First-principles data

Crystal	Space group	Theory	Calculated band-gap energy [eV]
C28H22N8O6	P-1	r2SCAN+rVV10	3.0